First-principles data

MACE-MPA-0 (machine-learned potential) predicts that TaW₅Mo₂ in Pm (under biaxial strain of -1% in the (010) plane) has a total energy per atom referenced to zero strain of 5.435 meV atom⁻¹ and an avg. in-plane stress (+ = tension) of -5.490 GPa. PET-MAD-S 1.6 (machine-learned potential) predicts that CaPb₂Zr₃O₉ in P4mm (under biaxial strain of -1% in the (001) plane) has a total energy per atom referenced to zero strain of 1.983 meV atom⁻¹ and an avg. in-plane stress (+ = tension) of -2.153 GPa. PET-OMAD-S (machine-learned potential) predicts that Ta₃MoVC₅ in R3m (under biaxial strain of +0.5% in the (11-20) plane) has a total energy per atom referenced to zero strain of 0.818 meV atom⁻¹ and an avg. in-plane stress (+ = tension) of 2.594 GPa. rigid-ion Morse (force field) predicts that ordered Mg₀.₇₅Zn₀.₂₅O in P-43m (under biaxial strain of -1.5% in the (001) plane) has a total energy per atom referenced to zero strain of 1.190 meV atom⁻¹ and an avg. in-plane stress (+ = tension) of -1.103 GPa. PBEsol gives Na2Be2O3 in P21/c (+2.25% shear strain between [001] and [010]) a total energy per atom referenced to zero strain of 1.207 meV atom⁻¹ and a shear stress τ of 1.912 GPa. PBEsol gives In₂GaP₃ in Imm2 (+3.38% shear deformation between [010] and [100]) a total energy per atom referenced to zero strain of 2.069 meV atom⁻¹ and a shear stress τ of 0.834 GPa. PET-OMAD-S (machine-learned potential) gives ordered CdS₀.₆Se₀.₄ in Cm (under biaxial strain of +3% in the (001) plane) a total energy per atom referenced to zero strain of 8.351 meV atom⁻¹ and an avg. in-plane stress (+ = tension) of 1.753 GPa. SevenNet-0 (machine-learned potential) gives indium metaphosphate in Cc (ε_biax = +1.6% in the (001) plane, all other strains zero) a total energy per atom referenced to zero strain of 2.779 meV atom⁻¹ and an avg. in-plane stress (+ = tension) of 1.958 GPa.